WReO6 [Fm-3m], no spin / r2SCAN+U / density 7.21 g/cm3 / Fermi-level density of states 0.161 per eV per atom
SrInAlO4 [P21/m] / DFT-r2SCAN / density 4.73 g/cm3 / energy relative to competing phases 71 meV/atom / cohesive energy (E_coh) 5.45 eV/atom
InTa3N6 [C2/m] / DFT-r2SCAN / density 9.18 g/cm3 / energy relative to competing phases 57 meV/atom / cohesive energy (E_coh) 6.48 eV/atom
Co2NiIr3 [P-62m] / DFT-r2SCAN / density 16.21 g/cm3 / energy relative to competing phases 21 meV/atom / cohesive energy (E_coh) 5.90 eV/atom / Fermi-level density of states 0.66 per eV per atom
Mn3Co8Si5 [Pm-3m] / DFT-r2SCAN / density 7.46 g/cm3 / energy relative to competing phases 5 meV/atom / cohesive energy (E_coh) 4.91 eV/atom / Fermi-level density of states 0.19 per eV per atom
Au6AlSi [Fm-3m] / DFT-r2SCAN / density 15.13 g/cm3 / energy relative to competing phases 197 meV/atom / cohesive energy (E_coh) 3.54 eV/atom / Fermi-level density of states 0.32 per eV per atom
NiPdF4 [P21/c] / r2SCAN+U / density 5.38 g/cm3 / energy relative to competing phases 13 meV/atom
Mg2InO4 [P1] / DFT-r2SCAN / density 4.90 g/cm3 / energy relative to competing phases 104 meV/atom / cohesive energy (E_coh) 4.71 eV/atom
W3O5 [Pnma] / DFT-r2SCAN / density 9.99 g/cm3 / energy relative to competing phases 97 meV/atom / cohesive energy (E_coh) 6.64 eV/atom
MnFeF5 [Cmcm] / r2SCAN+U / density 3.63 g/cm3 / energy relative to competing phases 28 meV/atom
AgCuPdO2 [P2] / DFT-r2SCAN / density 8.03 g/cm3 / energy relative to competing phases 123 meV/atom / cohesive energy (E_coh) 3.76 eV/atom / Fermi-level density of states 0.35 per eV per atom
Li4BaTe3 [R-3m] / r2SCAN+rVV10 / density 4.05 g/cm3 / energy relative to competing phases 14 meV/atom / cohesive energy (E_coh) 3.42 eV/atom
ordered FeSn0.5Ge0.5 [P21212] / DFT-r2SCAN / density 6.79 g/cm3 / energy relative to competing phases 117 meV/atom / cohesive energy (E_coh) 4.05 eV/atom / Fermi-level density of states 0.36 per eV per atom
CuSi2O5 [C2/m] / r2SCAN+U+rVV10 / density 2.88 g/cm3 / energy relative to competing phases 67 meV/atom
chromium monosilicide [P213] / DFT-r2SCAN / density 5.39 g/cm3 / energy relative to competing phases 70 meV/atom / cohesive energy (E_coh) 4.25 eV/atom / Fermi-level density of states 0.39 per eV per atom; vs experiment: density 5.43 g/cm³ (cubic, theoretical density)
Ti4Si [Pbcm] / DFT-r2SCAN / density 4.39 g/cm3 / energy relative to competing phases 130 meV/atom / cohesive energy (E_coh) 4.98 eV/atom / Fermi-level density of states 0.66 per eV per atom
beta-stannous sulfide / r2SCAN+rVV10 / density 5.25 g/cm3 / energy relative to competing phases 23 meV/atom / cohesive energy (E_coh) 3.77 eV/atom; vs experiment: SnS (Pnma): cohesive energy 3.53 eV per atom (heats of formation); SnS (herzenbergite, Pnma): density 5.197 g/cm³ (calculated from X-ray cell)
FeTa3O6F6 [P21/c] / r2SCAN+U+rVV10 / density 6.11 g/cm3
ordered ZnTe0.6Se0.4 [P-4m2] / r2SCAN+rVV10 / density 5.60 g/cm3 / energy relative to competing phases 16 meV/atom / cohesive energy (E_coh) 2.77 eV/atom
PtMoS4 [P312] / r2SCAN+rVV10 / density 6.25 g/cm3 / energy relative to competing phases 13 meV/atom / cohesive energy (E_coh) 4.78 eV/atom
LiFe3Ni3SiP3 [Amm2] / DFT-r2SCAN / density 5.98 g/cm3 / energy relative to competing phases 38 meV/atom / cohesive energy (E_coh) 4.51 eV/atom / Fermi-level density of states 0.48 per eV per atom
FeAsTe [P21212] / DFT-r2SCAN / density 7.98 g/cm3 / energy relative to competing phases 45 meV/atom / cohesive energy (E_coh) 3.34 eV/atom; vs experiment: FeAsTe (arsenopyrite type, P21/c): density 7.98 g/cm³ (298 K, X-ray density)
CrRuO5 [P-1] / r2SCAN+rVV10 / density 4.69 g/cm3 / energy relative to competing phases 60 meV/atom / cohesive energy (E_coh) 4.97 eV/atom / Fermi-level density of states 0.13 per eV per atom
Ta2MoN5 [Pnma] / DFT-r2SCAN / density 11.28 g/cm3 / energy relative to competing phases 224 meV/atom / cohesive energy (E_coh) 6.48 eV/atom / Fermi-level density of states 0.22 per eV per atom
trirutile-type magnesium bismuthate / r2SCAN+rVV10 / density 7.88 g/cm3 / energy relative to competing phases 13 meV/atom / cohesive energy (E_coh) 4.12 eV/atom
Mn2FeAl2 [I4/mmm] / DFT-r2SCAN / density 5.56 g/cm3 / energy relative to competing phases 57 meV/atom / cohesive energy (E_coh) 3.88 eV/atom / Fermi-level density of states 0.51 per eV per atom
AgVNO5 [C2] / r2SCAN+U+rVV10 / density 4.34 g/cm3 / energy relative to competing phases 29 meV/atom
Li2PtTeSe5 [P-1], NSP calculation / DFT-r2SCAN / density 6.10 g/cm3 / cohesive energy (E_coh) 3.23 eV/atom / Fermi-level density of states 0.026 per eV per atom
HoCu4Au [F-43m] / DFT-r2SCAN / density 11.75 g/cm3 / energy relative to competing phases -29 meV/atom / Fermi-level density of states 0.53 per eV per atom
Y2Ge [P-62m] / DFT-r2SCAN / density 5.36 g/cm3 / energy relative to competing phases 38 meV/atom / cohesive energy (E_coh) 4.83 eV/atom / Fermi-level density of states 0.32 per eV per atom
Li2MoTe3 [Pc] / DFT-r2SCAN / density 5.32 g/cm3 / energy relative to competing phases 45 meV/atom / cohesive energy (E_coh) 3.30 eV/atom
ScS2 [C2/m] / r2SCAN+rVV10 / density 2.89 g/cm3 / cohesive energy (E_coh) 5.23 eV/atom